Computed values

Within GGA-PBEsol, tetragonal Ba2InVO6 (space group P4/mmm) is found to have a formation energy of -2.44 eV per atom.
Within PET-OMat-S (machine-learned potential), orthorhombic TiNbCo4 (space group Pmma) is found to have a formation energy of -0.23 eV per atom.
Within GGA-PBE, orthorhombic IrPtSi2 (space group Pmn2_1) is found to have a formation energy of -0.73 eV per atom.
rhombohedral Sn3Ge3P8 (space group R3) was studied in SevenNet-l3i5 (machine-learned potential), where its formation energy equals 0.19 eV per atom.
Within GGA-PBEsol, trigonal Nb5MoC3N3 (space group P3m1) (remark: doubtful: it includes the strain energy of another functional's geometry) is found to have a formation energy of -0.80 eV per atom.
monoclinic Bi4CrAl7O18 (space group P2) was studied in PBE+U, where its formation energy equals -2.77 eV per atom.
Within GGA-PBEsol, rhombohedral Hf5CN4 (space group R-3m) is found to have a formation energy of -1.98 eV per atom.
Within GGA-PBEsol, trigonal Mg3Hg3S5Se (space group P3m1) is found to have a formation energy of -0.70 eV per atom.
Within PBE+SOC, cubic Cs2CdHgCl6 (space group Fm-3m) is found to have a formation energy of -1.57 eV per atom.
Within GGA-PBEsol, rhombohedral CuInTe2 (space group R-3m) is found to have a formation energy of -0.12 eV per atom. Measurements on CuInTe2 (I-42d) find a formation enthalpy of -107.1 kJ/mol.
Within SevenNet-0 (machine-learned potential), orthorhombic RbThCuS3 (space group Cmcm) is found to have a formation energy of -1.48 eV per atom.
Within PBE+U, tetragonal Sr2MnGe2O7 (space group P-42_1m) is found to have a formation energy of -2.62 eV per atom.
trigonal TaTi2C2N (space group P-3m1) was studied in PW91 (remark: doubtful: it includes the strain energy of another functional's geometry), where its formation energy equals -1.13 eV per atom.
PbCdSeTe (space group R3m) was studied in LDA, where its formation energy equals -0.41 eV per atom.
hexagonal HfTaNi6 (space group P-6m2) was studied in MACE-MPA-0 (machine-learned potential), where its formation energy equals -0.44 eV per atom.
hexagonal AlB3P4 (space group P-6m2) was studied in PBE+D3(BJ), where its formation energy equals 0.45 eV per atom.
orthorhombic AgCu2Sn (space group Amm2) was studied in GGA-PBEsol, where its formation energy equals 0.03 eV per atom.
Within MACE-MPA-0 (machine-learned potential), tetragonal Sn4ZnSe5 (space group I4/mmm) is found to have a formation energy of -0.41 eV per atom.
Within SevenNet-l3i5 (machine-learned potential), tetragonal AgCuCl2 (space group P4/mmm) is found to have a formation energy of -0.28 eV per atom.
Within r²SCAN, 15R-SiC (remark: doubtful: it includes the strain energy of another functional's geometry) is found to have a formation energy of -0.36 eV per atom. In experiments on it, the formation enthalpy is -65.6 kJ/mol (15R, 298 K).
Within r2SCAN+D3(BJ), rhombohedral Sb4SeTe5 (space group R-3m) (remark: doubtful: it includes the strain energy of another functional's geometry) is found to have a formation energy of -0.16 eV per atom.
Sc4GaN5 (space group R-3m) was studied in r²SCAN, where its formation energy equals -1.80 eV per atom.
Within MACE-MPA-0 (machine-learned potential), tetragonal BaPbRu2O6 (space group I-42m) is found to have a formation energy of -1.46 eV per atom.
Within r²SCAN, TiWO5 (space group Pmc21) (remark: doubtful: it includes the strain energy of another functional's geometry) is found to have a formation energy of -2.61 eV per atom.